formula & system & theory & remark & molecular ΔE$_{ads}$ (negative for binding) [eV] \\
\hline
clean (0001) facet of Ru & HfCl4 adsorbed on a full inhibitor layer of 3-hexyne (bound by hexyne → C6H9* + ½ H2; 3.2 per nm²), surface cell area 1.57 nm² & optB88-vdW//r2SCAN+rVV10 & not checked against measurements & -0.58 \\
(101) face of α-cristobalite (SiO$_2$) bearing 4.9 single silanol groups per square nanometer & HfCl4 adsorbed, surface cell area 1.63 nm² & HSE06-D3(BJ)//r2SCAN+rVV10 & not checked against measurements & -1.22 \\